DFT results

Calculations on the band of the C-N stretch of N bonded to C and Mo (mixed with the skeletal bend at C bonded to three C and N; Mo-N stretch of N bonded to C and Mo; one mode per cell) at the reacting site after the step O-H* + Mo(NtBu)2(NMe2)2 → O-Mo(NtBu)2(NMe2)* + HNMe2 on α-cristobalite SiO2(101) with 4.9 single silanols per nm² (1.6 nm² cell) with DFT (PBEsol) (remark: not checked against measurements; the product may have lower forms) yield an absolute IR intensity A per cell (E-field perpendicular to the surface) of 19 km/mol. With r²SCAN+rVV10, we obtain for the band of the bend of GeH bonded to Ge and two Si (2 modes per cell) at the reacting site after the step SnH4(g) → SnH3* + H* (at the two atoms of one dimer (bare Ge and bare Ge)) on Si(001)-(2×1) slab with the remaining surface sites passivated by hydrogen (in-plane cell area of 2.4 nm²) (remark: not checked against measurements; this method's intensities are noisy on Si and Ge, and weak ones by twofold or more; the product may have lower forms) an absolute IR intensity A per cell (E-field perpendicular to the surface) of 2.2 km/mol. Calculations on the band of the rock of NH2 bonded to Si (5 modes per cell) at the reacting site before the step N-H* + Hf(NEtMe)4 → N-Hf(NEtMe)3* + HNEtMe on β-Si3N4(0001) with 6.0 NH2/nm² and 6.0 NH/nm² (in-plane cell area of 1.5 nm²) with DFT (PBEsol) (remark: not checked against measurements; rough, from few k-points) yield an IR intensity per cell summed over both in-plane directions of 550 km/mol. With rev-vdW-DF2, we obtain for the band of the scissor of NH2 bonded to Al (6 modes per cell) at the reacting site before the step N-H* + MoO2Cl2 → N-MoO2Cl* + HCl on AlN(10-10) with 1 ML NH2 atop surface Al and 1 ML H atop surface N (one per site) (in-plane cell area of 0.9 nm²) (remark: not checked against measurements) an absolute IR intensity A per cell (E-field perpendicular to the surface) of 96 km/mol.